DFT results

Ru substituting for Co at the coincidence interface of Si-terminated CoSi2(111) with β-Si3N4(0001), substituting on the most compressed Co site, one solute atom per 0.49 nm², matched at 4:1 surface cells, rotated by 0°, Si3N4 strained by -1.2% and -1.2% | DFT-r2SCAN (remark: not checked against measurements; an idealized interface, with no sites tried inside the Si3N4) | E_seg relative to a substitutional site in bulk CoSi2 (negative if bound) -0.67 eV
Al substituting for Si at the Σ9 (221)[1-10] symmetric tilt grain boundary in fluorite CoSi2, substituting for Si 2.7 Å from the boundary plane, one solute atom per 1.27 nm² | DFT-r2SCAN (remark: not checked against measurements) | E_seg relative to a substitutional site in bulk CoSi2 (negative if bound) -0.10 eV
Cu substituting for Co at the coincidence interface of Si-terminated CoSi2(111) with Ta-terminated WC-type TaN(0001), substituting on the most open Co site, one solute atom per 0.86 nm², matched at 7:12 surface cells, rotated by 10.9°, TaN strained by -2.2% and -2.2% | DFT-r2SCAN (remark: not checked against measurements; an idealized interface, with no sites tried inside the TaN) | E_seg relative to a substitutional site in bulk CoSi2 (negative if bound) 0.14 eV